First-principles data

Crystal, Space group, System, Functional, Remark, Substitution energy [eV]
La3Ru, Pnma, "Os substituting for Ru, 1 in 8", optB86b-vdW, doubtful: it includes the strain energy of another functional's geometry, 0.2